Computed values

ZnCa₂Sb [Amm2, no. 38] | r2SCAN+rVV10 | Fermi-level DOS including spin-orbit effects 0.24 per eV per atom
Rh2PtZn3 [P4/mmm] | r2SCAN | Fermi-level DOS including spin-orbit effects 0.34 per eV per atom | cohesive energy including spin-orbit coupling 3.85 eV atom⁻¹
Sn₂Pt₉Nb [P4/mmm, no. 123] | r2SCAN | Fermi-level DOS including spin-orbit effects 0.40 per eV per atom
AuPdLa₆ [I4/mmm, no. 139] | r2SCAN | Fermi-level DOS including spin-orbit effects 1.11 per eV per atom
SnZr₆Sb₂ [P6̄2m, no. 189] | r2SCAN | Fermi-level DOS including spin-orbit effects 0.28 per eV per atom
Ir₂NiCr [Pmmm, no. 47] | r2SCAN | Fermi-level DOS including spin-orbit effects 1.10 per eV per atom | cohesive energy including spin-orbit coupling 5.32 eV atom⁻¹
NpLi₃Ge₂Se₆ [C2/m, no. 12] | r2SCAN | Fermi-level DOS including spin-orbit effects 0.31 per eV per atom
PdLi₂Sb [F4̄3m, no. 216] | r2SCAN | Fermi-level DOS including spin-orbit effects 0.31 per eV per atom
Pt₂Rh₃Ca₈ [Cmmm, no. 65] | r2SCAN | Fermi-level DOS including spin-orbit effects 0.61 per eV per atom | cohesive energy including spin-orbit coupling 3.77 eV atom⁻¹
Ce2TiTaN5 [Cmc21] | r2SCAN | Fermi-level DOS including spin-orbit effects 0.52 per eV per atom
Y2CuSiI2 [P3m1] | r2SCAN+rVV10 | Fermi-level DOS including spin-orbit effects 0.47 per eV per atom
RuAcSiH [P4/nmm, no. 129] | r2SCAN | Fermi-level DOS including spin-orbit effects 0.28 per eV per atom
Zn₅Ir₂Ba [Immm, no. 71] | r2SCAN | Fermi-level DOS including spin-orbit effects 0.41 per eV per atom
Sn₃AsSCl [P2₁/m, no. 11] | r2SCAN+rVV10 | Fermi-level DOS including spin-orbit effects 0.007 per eV per atom
V2Sb [I4/mmm] | r2SCAN | Fermi-level DOS including spin-orbit effects 0.38 per eV per atom
Bi₂ScBa [C2/m, no. 12] | r2SCAN+rVV10 | Fermi-level DOS including spin-orbit effects 0.30 per eV per atom